## CuAgRuO4 in Imma, No. 74, Ir substitutional on Ru, 1 in every 4 substituted
r2SCAN+rVV10 results
N(E) within ~0.4 eV of E_F: 0.284 states/eV per atom
DOS spin polarization near E_F: -7.29 %
net spin magnetisation per cell: 6.896 Bohr magnetons
maximum local spin moment: 1.577 Bohr magnetons

## Y8PSe4S3 in R-3m, No. 166, neutral Se self-interstitial, supercell size: 32 atoms
r2SCAN+SOC results
N(E) within ~0.4 eV of E_F: 0.346 states/eV per atom

## Fe2UB6 in Immm, No. 71
rVV10 results
N(E) within ~0.4 eV of E_F: 0.705 states/eV per atom
DOS spin polarization near E_F: 26.09 %
maximum local spin moment: 1.200 Bohr magnetons

## FeZn2 in I41/amd
DFT-PBEsol results
N(E) within ~0.4 eV of E_F: 0.609 states/eV per atom
DOS spin polarization near E_F: -46.68 %
Voigt–Reuss–Hill shear modulus: 49.79 GPa
E_VRH: 132.8 GPa
elastic constant C11: 164.8 GPa
elastic constant C12: 106.4 GPa

## TiSnSe4 in P-1
optB88-vdW results
remark: doubtful: the cell's symmetry or starting geometry may have kept it from a lower structure
N(E) within ~0.4 eV of E_F: 0.357 states/eV per atom

## AuNi3O in Pm-3m, No. 221, N substitutional on O, 1 in every 7 substituted
DFT-r2SCAN results
N(E) within ~0.4 eV of E_F: 1.156 states/eV per atom

## Ga5Co in I4/mcm, No. 140
DFT-HSE06 results
N(E) within ~0.4 eV of E_F: 0.244 states/eV per atom

## PtZn3 in Pmmn, Au substituting for Pt, 1 in 8
r2SCAN+rVV10 results
N(E) within ~0.4 eV of E_F: 0.257 states/eV per atom

## MoN in P3m1, No. 156
DFT (LDA) results
N(E) within ~0.4 eV of E_F: 0.555 states/eV per atom

## Ta5NbC6 in P-3m1, Hf substituting for Nb, 1 in 4
DFT-r2SCAN results
N(E) within ~0.4 eV of E_F: 0.290 states/eV per atom

## AlZn2AgAu4 in R-3m, No. 166
AM05 results
N(E) within ~0.4 eV of E_F: 0.261 states/eV per atom

## AlB2-type VB2 in P6/mmm, No. 191, Mo substitutional on vanadium, 1 in every 8 substituted
HSEsol results
N(E) within ~0.4 eV of E_F: 0.264 states/eV per atom

## L12 Cu3Pt, Pb substitutional on Cu, 1 in every 24 substituted
rMS-RPBEl results
N(E) within ~0.4 eV of E_F: 0.364 states/eV per atom

## Fe4CaSr3O12 in Amm2, No. 38, Ba substitutional on Sr (site 3 of 3), 1 in every 6 substituted
DFT-HSE06 results
N(E) within ~0.4 eV of E_F: 0.072 states/eV per atom
DOS spin polarization near E_F: 99.10 %
net spin magnetisation per cell: 32 Bohr magnetons
maximum local spin moment: 3.628 Bohr magnetons

## Al2Sc4As5Se in P1, No. 1
AM05 results
N(E) within ~0.4 eV of E_F: 0.343 states/eV per atom

## Sn2InMg7 in I4/mmm, No. 139, Bi substitutional on Sn, 10% Bi doping
r2SCAN+SOC results
N(E) within ~0.4 eV of E_F: 0.244 states/eV per atom

## Cu2Ag5Co7 in P3m1, No. 156, Ni substitutional on Co (site 1 of 7), 14.3% Ni doping
TASK results
N(E) within ~0.4 eV of E_F: 0.624 states/eV per atom
DOS spin polarization near E_F: -60.24 %
net spin magnetisation per cell: 12.08 Bohr magnetons
maximum local spin moment: 2.024 Bohr magnetons

## Sn2CdTe3 in I4/mmm, No. 139, neutral Te antisite on the Sn site, supercell size: 30 atoms
optPBE-vdW results
N(E) within ~0.4 eV of E_F: 0.249 states/eV per atom

## BiYSe in P4/nmm, No. 129, S substitutional on Se, 12.5% S doping
DFT-r2SCAN results
remark: doubtful: the k-mesh, or the interpolation on it, may be too coarse
N(E) within ~0.4 eV of E_F: 0.100 states/eV per atom

## AlIn2N2As in P3m1, No. 156, Se substitutional on As, 1 in every 4 substituted
DFT-HSE06 results
N(E) within ~0.4 eV of E_F: 0.057 states/eV per atom

## Sn3In8Sr3 in C2/m, No. 12
rev-vdW-DF2 results
N(E) within ~0.4 eV of E_F: 0.403 states/eV per atom

## Bi2SnHg in Fm-3m, No. 225, Ga substitutional on Sn, 1 in every 8 substituted
DFT-PBEsol results
N(E) within ~0.4 eV of E_F: 0.610 states/eV per atom

## InNiLa in P31m, No. 157
DFT-PBEsol results
N(E) within ~0.4 eV of E_F: 0.718 states/eV per atom

## Cu5AsSe6 in C2/m, neutral Se vacancy (site 1 of 2), 36-atom cell
DFT-PBEsol results
N(E) within ~0.4 eV of E_F: 0.433 states/eV per atom